| compound | space group | case | functional | remark | result |
|---|---|---|---|---|---|
| m-HfO2 | - | Sr on the Hf site neighboring Ti on the Hf site | DFT (r2SCAN) | the host may rearrange around Sr_Hf–Ti_Hf(+1); a lower state of Sr_Hf–Ti_Hf(+1) may be missing; the host may rearrange around Sr_Hf(+1) | binding energy ((Sr_Hf–Ti_Hf)[1+] from Sr_Hf[1+] + Ti_Hf[0], positive means attraction) 0.76 eV |
| monoclinic ZrO2 | - | Si on the Zr site neighboring Ti on the Zr site | PBE0 | - | binding energy ((Si_Zr–Ti_Zr)[1+] from Si_Zr[1+] + Ti_Zr[0], positive means attraction) 0.35 eV; binding energy ((Si_Zr–Ti_Zr)[0] from Si_Zr[0] + Ti_Zr[0], positive means attraction) 0.30 eV; binding energy ((Si_Zr–Ti_Zr)[1-] from Si_Zr[0] + Ti_Zr[1-], positive means attraction) 0.38 eV |
| wurtzite BeO | P63mc | vacancy of O next to interstitial H | DFT (r2SCAN) | the atom fills the vacancy | binding energy ((V_O–H_i)[1+] from V_O[0] + H_i[1+], positive means attraction) 4.08 eV |
| zinc-blende GaAs | F-43m | Cu on Ga's site next to Si on As's site | hybrid DFT (HSE06) | Cu_Ga–Si_As can rearrange into a lower defect | binding energy (Fermi energy at the valence band edge, positive means attraction) 0.44 eV; binding energy (Fermi energy at mid-gap, positive means attraction) -0.25 eV; binding energy (Fermi energy at the conduction band edge, positive means attraction) -0.95 eV; binding energy (neutral defects, positive means attraction) 0.44 eV |
| BN | F-43m, cubic | Be on the B site neighboring Si on the B site | DFT (r2SCAN) | - | binding energy ((Be_B–Si_B)[0] from Be_B[1-] + Si_B[1+], positive means attraction) 0.85 eV |
| GaN (gallium nitride) | - | As on the N site neighboring B on the Ga site | hybrid DFT (HSE06) | As_N–B_Ga(+4) may not be converged | binding energy (Fermi energy at the valence band edge, positive means attraction) 2.08 eV |
| HfZrO4 (hafnium zirconium oxide) | Pc, monoclinic | Y on the Hf site neighboring the H interstitial, an ordered alloy | hybrid DFT (HSE06) | the host may rearrange around Y_Hf(+1) | binding energy (Fermi level at the host's own trapped hole's level, positive means attraction) -0.06 eV |
| beta-Ga2O3 | C2/m | N on O's site next to interstitial Li | PBE0 | - | binding energy ((N_O–Li_i)[2+] from N_O[1+] + Li_i[1+], positive means attraction) -0.18 eV; binding energy ((N_O–Li_i)[1+] from N_O[0] + Li_i[1+], positive means attraction) 0.02 eV; binding energy ((N_O–Li_i)[0] from N_O[1-] + Li_i[1+], positive means attraction) 0.56 eV |